{"formula": "chalcopyrite AgInSe2", "sg": "I-42d", "xc": "SCAN", "lattice constant a [Å]": 6.126, "lattice constant c [Å]": 11.851, "measured": "a = 6.095, c = 11.69 Å (chalcopyrite, 298 K)"}